Compound, Symmetry, System, Functional, Remark, Result
α-quartz silicon(IV) oxide, -, "magnesium incorporated on the silicon sublattice complexed with arsenic incorporated on the silicon sublattice, charge 0, spin 1/2, about C1 symmetry, nucleus: O with 1 Si at 1.61 Å and 1 Mg at 1.87 Å, 2.57 Å from the atom with the most spin", r2SCAN on HSE06 geometries, "HSE06, which gave the structure, may spread the hole too far; in a test radical the isotropic part was over 25% off the all-electron value", isotropic part of the ¹⁷O hyperfine tensor -55.7 MHz; ¹⁷O anisotropic hfi parameter (A∥ − a)/2 -60.5 MHz
HfO2, Pca21, "Si on Hf's site, charge +1, spin 1/2, about C1 symmetry, nucleus: O with 3 Hf at 2.00 to 2.22 Å, 2.84 Å from the atom with the most spin", r2SCAN on HSE06 geometries, the electron may be partly the host's own; in a test radical the isotropic part was over 25% off the all-electron value, isotropic part of the ¹⁷O hyperfine tensor -7.27 MHz; ¹⁷O anisotropic hfi parameter (A∥ − a)/2 -5.92 MHz
α-aluminum(III) oxide, -, "vacant aluminum site, charge +1, spin 1, about C1 symmetry, nucleus: O with 1 O at 1.48 Å and 2 Al at 1.99 to 2.10 Å, 2.7 Å from the atom with the most spin", DD-PBE0 on HSE06 geometries, the state is in doubt, isotropic part of the ¹⁷O hyperfine tensor -4.05 MHz; ¹⁷O anisotropic hfi parameter (A∥ − a)/2 -2.42 MHz; ¹⁷O NQCC -21.1 MHz; N↑ − N↓ in the atom's Voronoi cell 0.025 electrons
monoclinic zirconium(IV) oxide, -, "iron incorporated on the zirconium sublattice, charge -1, spin 5/2, about C1 symmetry, nucleus: O with 1 Fe at 1.97 Å and 2 Zr at 2.07 to 2.14 Å, 1.97 Å from the atom with the most spin", PBEsol on HSE06 geometries, -, isotropic part of the ¹⁷O hyperfine tensor -12.5 MHz; ¹⁷O anisotropic hfi parameter (A∥ − a)/2 -2.08 MHz; ¹⁷O NQCC -1.97 MHz; N↑ − N↓ in the atom's Voronoi cell 0.181 electrons